Simulation summary

Crystal	Space group	System	Functional	Remark	Substitution energy [eV]
LaYAgZn	P4mm	Sr substituting for Y, 1 in 8	r2SCAN	-	0.6
Ca<sub>2</sub>AgCu<sub>4</sub>As<sub>3</sub>	#21	Si substitutional on As (4-fold site), 1/9 substitution	optPBE-vdW	doubtful: it includes the strain energy of another functional's geometry	0.4
InGa<sub>5</sub>S<sub>6</sub>	#156	Ge substitutional on In, 1/4 substitution	MACE-MPA-0+D3(BJ) (machine-learned potential)	-	0.5
In<sub>4</sub>Ga<sub>2</sub>Te<sub>3</sub>Se<sub>3</sub>	#156	P substitutional on Te (site 3 of 3), 1/9 substitution	MACE-MPA-0+D3(BJ) (machine-learned potential)	-	0.9